atomic O adsorbed on Ru(0001) precovered with 3.9 O per nm², 1.02 nm² cell
functional: optB88-vdW//rev-vdW-DF2
remark: the same calculation in rev-vdW-DF2 missed its lab check on clean surfaces
formation energy (against H2O(g) and H2(g)): -0.13 eV
change in adsorption energy from the clean surface (positive if weaker): 0.55 eV